Calculated properties

methylated a-SiO₂ representing SiOCH, with surface densities of 2.8 nm⁻² for Si-CH₃ and 1.4 nm⁻² for OH, reaction O-H* + Ru(tmm)(CO)3 → O-Ru(CO)3(tmm·H)* (Ru(tmm)(CO)3 = tricarbonyl(trimethylenemethane)ruthenium) at a full inhibitor layer of pivalic acid (bound by tBuCOOH + OH* → C5H9O2* + H2O; 0.7 per nm²), 1.45 nm² cell / r2SCAN+rVV10 (remark: one patch of a glass that a learned potential made; the slab may have a lower form) / reacting H-C distance at the transition state: 1.94 Å / reacting Ru-O distance at the transition state: 2.73 Å / reacting O-H distance at the transition state: 0.98 Å / reacting Ru-C distance at the transition state: 3.14 Å
amorphous HfO₂ surface bearing 6.7 OH groups per nm², reaction O-H* + Ru(EtCp)2 → O-Ru(EtCp)* + EtCpH (Ru(EtCp)2 = bis(ethylcyclopentadienyl)ruthenium) at a full inhibitor layer of butylphosphonic acid (bound by BuPO3H2 + OH* → PC4H10O3* + H2O; 3.3 per nm²), less one molecule per cell,, 1.19 nm² cell / r2SCAN+rVV10 (remark: an unconfirmed saddle; one patch of a glass that a learned potential made) / reacting H-C distance at the transition state: 1.09 Å / reacting Ru-O distance at the transition state: 2.75 Å / reacting O-H distance at the transition state: 2.48 Å / reacting Ru-C distance at the transition state (shortest of 5): 2.17 Å / reacting Ru-C distance at the transition state (longest of 5): 2.60 Å